Simulation summary

Calculations on a (0001)-oriented surface of manganese metal (space group P6$_3$/mmc, #194) (9.9 Å thick film) with vdW-DF2 (remark: doubtful: it includes the strain energy of another functional's geometry) yield a surface energy of 2.34 J/m².
With rSCAN, we obtain for a (10$\bar{1}$0)-oriented surface of Cd$_6$S$_2$Se$_3$Te (space group P31m, #157) (19.3 Å thick film) (remark: doubtful: it includes the strain energy of another functional's geometry) a surface energy of 0.35 J/m².
Calculations on a (110)-oriented surface of L21 AlPd$_2$Sc (4.5 Å thick film) with DFT-PBEsol yield a surface energy of 1.37 J/m².
Calculations on the (11-20) surface of BaSrAu4 (space group P6/mmm) (4.8 Å film) with TASK yield an electron affinity of 3.58 eV.
With DFT-PBEsol, we obtain for a (010)-oriented surface of W$_2$TaZrC$_4$ (space group P2$_1$/m, #11) (6.2 Å thick film) a surface energy of 3.12 J/m².
With DFT-HSE06, we obtain for a (100)-oriented surface of SnAgPd$_4$ (space group C2/m, #12) (8.4 Å thick film) (remark: doubtful: it includes the strain energy of another functional's geometry) a surface energy of 1.30 J/m².
With DFT-PBEsol, we obtain for V3Au2 (space group I4/mmm) a lowest optical phonon at the zone centre (negative if imaginary) of 80.10 cm⁻¹.
Calculations on Co2AgAl3 (space group P4/mmm) with DFT-PBEsol yield a lowest optical phonon at the zone centre (negative if imaginary) of 76.83 cm⁻¹.